First-principles data

Calculations on Ga₂Ni₅Sn (I4/mmm) with r²SCAN yield a N_3d(EF) of Ni in states/(eV·Ni atom) of 0.54, a N_4s(EF) of Ga in states/(eV·Ga atom) of 0.022, a N_4p(EF) of Ga in states/(eV·Ga atom) of 0.23, a N_5s(EF) of Sn in states/(eV·Sn atom) of 0.066 and a N_5p(EF) of Sn in states/(eV·Sn atom) of 0.27. With r²SCAN, we obtain for B₄MgMo (Immm) a N_4d(EF) of Mo in states/(eV·Mo atom) of 0.85 and a N_2p(EF) of B in states/(eV·B atom) of 0.10. With r²SCAN, we obtain for Ag₄AlSn₃Sr₂ (P4̄m2) a N_4d(EF) of Sr in states/(eV·Sr atom) of 0.42, a N_4d(EF) of Ag in states/(eV·Ag atom) of 0.078, a N_3p(EF) of Al in states/(eV·Al atom) of 0.47, a N_5s(EF) of Sn in states/(eV·Sn atom) of 0.039 and a N_5p(EF) of Sn in states/(eV·Sn atom) of 0.63. With r²SCAN, we obtain for Y3Cu (Pnma) a N_4d(EF) of Y in states/(eV·Y atom) of 1.06 and a N_3d(EF) of Cu in states/(eV·Cu atom) of 0.078. Calculations on Au₈Ca₂GaZn₃ (C222) with r²SCAN yield a N_3d(EF) of Ca in states/(eV·Ca atom) of 0.37, a N_5d(EF) of Au in states/(eV·Au atom) of 0.067, a N_3d(EF) of Zn in states/(eV·Zn atom) of 0.007, a N_4s(EF) of Ga in states/(eV·Ga atom) of 0.12 and a N_4p(EF) of Ga in states/(eV·Ga atom) of 0.47. With r²SCAN, we obtain for Si₄VW (C2/m) a N_3d(EF) of V in states/(eV·V atom) of 0.93, a N_5d(EF) of W in states/(eV·W atom) of 0.57 and a N_3p(EF) of Si in states/(eV·Si atom) of 0.062. Calculations on BaCu₂Si (Pmmn) with r²SCAN yield a N_5d(EF) of Ba in states/(eV·Ba atom) of 0.57, a N_3d(EF) of Cu in states/(eV·Cu atom) of 0.058 and a N_3p(EF) of Si in states/(eV·Si atom) of 0.21. Calculations on Li₂NiP₂ (P4/mbm) with r²SCAN yield a N_3d(EF) of Ni in states/(eV·Ni atom) of 0.56 and a N_3p(EF) of P in states/(eV·P atom) of 0.33. Calculations on GaRh₉W₂ (P4/mmm) with r²SCAN yield a N_5d(EF) of W in states/(eV·W atom) of 0.34, a N_4d(EF) of Rh in states/(eV·Rh atom) of 0.55, a N_4s(EF) of Ga in states/(eV·Ga atom) of 0.064 and a N_4p(EF) of Ga in states/(eV·Ga atom) of 0.13. Calculations on MnV2(PO4)3 (C2/c) with r2SCAN+U yield a N_3d(EF) of Mn in states/(eV·Mn atom) of 0.007, a N_3d(EF) of V in states/(eV·V atom) of 1.04, a N_3p(EF) of P in states/(eV·P atom) of 0.008 and a N_2p(EF) of O in states/(eV·O atom) of 0.058. With r²SCAN, we obtain for C₂Cr₄GaZn (P6̄m2) a N_3d(EF) of Cr in states/(eV·Cr atom) of 0.45, a N_3d(EF) of Zn in states/(eV·Zn atom) of 0.006, a N_4s(EF) of Ga in states/(eV·Ga atom) of 0.009, a N_4p(EF) of Ga in states/(eV·Ga atom) of 0.11 and a N_2p(EF) of C in states/(eV·C atom) of 0.094. Calculations on Hf₅Ru₆Zr (Cmmm) with r²SCAN yield a N_5d(EF) of Hf in states/(eV·Hf atom) of 0.15, a N_4d(EF) of Zr in states/(eV·Zr atom) of 0.18 and a N_4d(EF) of Ru in states/(eV·Ru atom) of 0.11.